First-principles data

| Compound | Space group | Case | Theory | Remark | Result |
|---|---|---|---|---|---|
| GeOF2 | Pnna | electrons | HSE06 with spin–orbit coupling | - | 300 K Seebeck coefficient when doped to 1e+18 carriers per cubic centimeter -430 uV/K; 300 K Seebeck coefficient when doped to 1e+19 carriers per cubic centimeter -237 uV/K; 300 K Seebeck coefficient when doped to 1e+20 carriers per cubic centimeter -83 uV/K |
| Ba3Ru2O9 | R-3c | at T = 300 K | r²SCAN | - | lattice thermal conductivity 1.8 W/m·K; isotopically pure lattice thermal conductivity 1.8 W/m·K; κ_lat (grain size 100 nm) 1.4 W/m·K; thermal diffusivity of the lattice 0.78 mm²/s; volumetric heat capacity at constant volume 2.36 MJ/(m³ K); heat-capacity-weighted anharmonic linewidth (% of frequency) 3.2 |
| AsSe2 | C2/m | holes | r2SCAN with spin–orbit coupling | The undoped crystal's own electrons and holes change the coefficient by 10 μV/K or more up to 10¹⁹ per cm³ at 900 K, and the second set's often at heavier doping and lower temperature too. Those values hang on the gap, and on giving electrons and holes the same relaxation time. r2SCAN usually makes a gap too narrow. HSE06 gives these bands a gap of 1.08 eV | 300 K Seebeck coefficient when doped to 1e+18 carriers per cubic centimeter 582 uV/K; 300 K Seebeck coefficient when doped to 1e+19 carriers per cubic centimeter 385 uV/K; 300 K Seebeck coefficient when doped to 1e+20 carriers per cubic centimeter 195 uV/K; 300 K Seebeck coefficient when doped to 1e+21 carriers per cubic centimeter 57 uV/K |
| Ba2P7Br | P21/m | - | r2SCAN and r2SCAN+rVV10 | - | high-frequency dielectric constant 6.23; ε_ion 4.92; refractive index 2.50; birefringence 0.070; sub-gap reflectivity R 0.183; electronic polarisability 38.9 Å³ per formula unit |